Simulation summary

| Crystal | Symmetry | System | Theory | Result |
|---|---|---|---|---|
| orthorhombic CdBaO2 | Pnma | with the lattice vectors of SrCdO2 | HSE06 hybrid DFT | computed smallest direct gap 2.671 eV |
| tetragonal Li2K2SeTe | P4mm | uniaxial ε_[110] = +2.4%, ε⊥ = 0 | mBEEF | energy relative to the unstrained cell 2.093 meV/atom; uniaxial stress, positive in tension 1.188 GPa |